oxygen vacancy near the a-Al$_{2}$O$_{3}$/a-InGa$_{3}$Zn$_{2}$O$_{8}$ interface, 1.2 Å into the amorphous Al2O3 from interface 1, total charge +1, reaction: H in the O vacancy → the vacancy + H on a nearby anion; HISS (remark: one path at one site in one model; not checked against measurements); E$_{TS}$ − E$_{IS}$: 1.45 eV; backward barrier: 1.31 eV; ΔE = E$_{final}$ − E$_{initial}$: 0.14 eV